DFT results

loss of one F atom from adsorbed Al(CH₃)ClF to the Al/Rh-terminated RhAl(110) surface, leaving Al(CH₃)Cl* and F* by rev-vdW-DF2 -> Al–F distance in the transition state, breaking bond 3.12 Å, rigid-slab imaginary frequency at the first-order saddle point, given as a positive number 71 cm-1, net Bader charge on the adsorbate in the activated complex -0.40 e, zero-point energy contribution to the forward activation barrier -0.03 eV
t-HfO₂ (001) slab in vacuum (P42/nmc, 6 cation layers), reference cell for hkl: 3.6 × 3.6 × 5.2 Å, adsorbate loading per face: 4 H₂O per 25 Å² by HSE06 on r2SCAN+rVV10 geometries (remark: not checked against measurements; the film left that phase as it relaxed, and what it became depends on the search; some molecules are loosely bound and turn easily; sensitive to the arrangement of H; the k-mesh can miss a band edge) -> depth of the valence band maximum below the higher of the two surface vacuum levels 7.81 eV, ionization energy (IE) on the side with the lower vacuum energy 6.52 eV, depth of the conduction band minimum below the higher of the two surface vacuum levels 2.28 eV, electron affinity Eea of the termination with the lower vacuum energy 0.99 eV, computed energy band gap (counting any surface states) 5.53 eV
gas-phase reaction BH2(nPr) → BH3 + propene by ωB97M-V//PBE0-D3(BJ) (remark: not checked against measurements) -> molar enthalpy of reaction, Δ_rH_m, at 298 K 130.7 kJ mol⁻¹, ΔG_rxn at 298 K and 1 bar 89 kJ mol⁻¹, ΔG_rxn at 500 K and 1 bar 61 kJ mol⁻¹, ΔG_rxn at 700 K and 1 bar 33 kJ mol⁻¹
cubic CZr (Fm3̄m, no. 225), Cu on the Zr site by DFT (r2SCAN) -> Bader charge on Cu 0.69 e, Cu site moment, m(Cu) 0.37 μB, relaxation volume -3.4 Å³, shortest Cu-C interatomic distance 2.39 Å